{"formula": "ordered inverse spinel Zn₂SnO₄", "sg": "P4₁22", "case": "Be(Sn) defect", "xc": "r²SCAN", "remark": "this charge state isn't settled", "Bader charge on Be for defect charge state q = +2 [e]": 1.76, "Bader charge on Be for defect charge state q = +1 [e]": 1.76, "Bader charge on Be for defect charge state q = -1 [e]": 1.76, "Bader charge on Be for defect charge state q = -2 [e]": 1.76}